DFT (PBEsol) predicts that ZnGeN2 in R-3m, no. 166 (+0.5% isotropic strain within the (10-10) plane) (remark: doubtful) has a hole mass (harmonic mean over directions) of 0.618 m_e.
HSE06 hybrid DFT gives La2MnFeO6 in P4/mmm, no. 123 (at 5 GPa) (remark: doubtful) a largest spin moment on one atom of 3.851 μB.
DFT (PBEsol) predicts that Ga4Al2P3As3 in Cm, no. 8 (uniaxially strained by +3% along [010]) has a hole mass (harmonic mean over directions) of 0.185 m_e.
DFT (PBEsol) predicts that CrFeCoAg in F-43m, no. 216 has a formation energy of 0.57 eV/atom.
PBE+D3(BJ) predicts that Sb2SeTe2 in C2/m, no. 12 has a shortest distance from Sb to another atom of 2.675 Å.
MACE-MPA-0 (machine-learned potential) predicts that CoGe in P-3m1 has a volume of 14.5 Å³/atom.
LAK gives beta′-NbRu (at 3 GPa) a density of states within about 0.2 eV of the Fermi level of 1.114 states/eV per atom and a mean Fermi velocity of 4.609 10⁵ m/s.
HSE06@PBE gives MoSeTe in P-6m2 (+3.6% biaxial strain in the (0001) plane) (remark: doubtful: the step to a band edge, which was taken from another method's bands, may not hold here) a calculated smallest direct gap of 0.792 eV.
DFT (PBEsol) predicts that TiSiC2 in P3m1, no. 156 has a calculated smallest direct gap of 1.299 eV.
DFT (PBEsol) gives Au3Ag2In2Sb3 in C2/m, no. 12 a mean distance from the Sb site to its first shell of neighbours of 3.253 Å.
DFT-LDA gives Ge7SiC8 in P3m1 (+1.6% biaxial strain in the (0001) plane, other dimensions held) a density of states within about 0.4 eV of the Fermi level of 0.172 states/eV per atom.
SevenNet-0 (machine-learned potential) predicts that LiTe2O6 in Fd-3m, no. 227 has a volume of 15.7 Å³/atom.
r2SCAN meta-GGA gives TlTaS3 in Pnma, no. 62 (uniaxially strained by +2.25% along [100], zero transverse strain) a mean distance to the nearest neighbour of 2.513 Å, a shortest distance from S to its first shell of neighbours of 2.242 Å and a longest distance from S to its first shell of neighbours of 2.777 Å.
DFT-LDA gives Ge in R-3m, no. 166 a density of states within about 0.2 eV of the Fermi level of 0.409 states/eV per atom and a mean Fermi velocity of 7.267 10⁵ m/s.
DFT (PBE) gives Be6Mn2FeNi20 in Fm-3m, no. 225 a magnetic moment of 0.49 μB/atom.
DFT (PBEsol) predicts that ordered CuIn0.5Al0.5O2 in P2/m, no. 10 has a calculated smallest direct gap of 1.160 eV.
DFT (PBE) predicts that wurtzite AlSb in P63mc, no. 186 has a calculated smallest direct gap of 1.006 eV. Experimentally, AlSb (zincblende, F-43m) has a smallest direct gap of 2.22 eV.
GFN1-xTB (tight binding) gives wurtzite InP in P63mc a shear modulus (Hill average) of 25.56 GPa, a Young's modulus (Hill average) of 68.12 GPa, an elastic constant C11 of 103.5 GPa, an elastic constant C12 of 51.93 GPa, an elastic constant C13 of 43.20 GPa and an elastic constant C33 of 126.7 GPa. Experimentally, InP (F-43m) has a shear modulus of 34 GPa. Experimentally, InP (zincblende, F-43m) has a Young's modulus of 93.8 GPa (isotropic polycrystal average).
PET-OMAD-S+D3(BJ) (machine-learned potential) gives YIn2Al2N5 in Cm, no. 8 a bulk modulus of 152 GPa.
DFT (PBEsol) predicts that PbHfO2S in P4/mmm, no. 123 has a volume of 17.2 Å³/atom.
DFT-LDA gives Zr3C2 in P63/mmc a density of states within about 0.2 eV of the Fermi level of 0.253 states/eV per atom.
SevenNet-0 (machine-learned potential) gives Sr2TiPbO6 in P4/mmm, no. 123 a volume of 14.0 Å³/atom.
DFT (PBE) gives a 2D sheet of SnSSe (in-plane uniaxial ε = +1.5%, ⊥ shortest lattice translation) an energy relative to the unstrained cell of 1.534 meV/atom and a uniaxial stress, positive in tension of 0.871 N/m.
PET-OMAD-S (machine-learned potential) gives γ-Ge3N4 in Fd-3m, no. 227 (uniaxially strained by +1.5% along [001]) a volume of 10.0 Å³/atom.